Calculated properties

Q: What does r2SCAN+rVV10 give for Ba₆I₃PS₂ [No. 12]?
A: The bulk modulus B is 34 GPa.

Q: What does r²SCAN give for BaCaPd2Zn2 [P-3m1]?
A: The bulk modulus B is 54 GPa.

Q: What does r²SCAN give for MgSe₈Ti₄ [No. 12]?
A: The bulk modulus B is 45 GPa.

Q: What does r²SCAN give for LaBC [P212121]?
A: The bulk modulus B is 101 GPa.

Task: estimate the r²SCAN result for Sc4SnGeN [Cmcm].
Answer: bulk modulus B 96 GPa

Q: What does r2SCAN+rVV10 give for La3ZnO [Cmcm]?
A: The bulk modulus B is 58 GPa.

Task: estimate the r²SCAN result for C₂NO₃Sc₆ [No. 12].
Answer: bulk modulus B 184 GPa

Q: What does r²SCAN give for Fe₅Zr [No. 191]?
A: The bulk modulus B is 152 GPa.

Q: What does r²SCAN give for BaAgPdF6 [P1]?
A: The bulk modulus B is 59 GPa.

Q: What does r²SCAN give for SrCa2Al [P4/mmm]?
A: The bulk modulus B is 22 GPa.

Task: estimate the r²SCAN result for In₅S₇ [No. 12].
Answer: bulk modulus B 44 GPa

Q: What does r²SCAN give for Pt6AlSn [P4/mmm]?
A: The bulk modulus B is 233 GPa.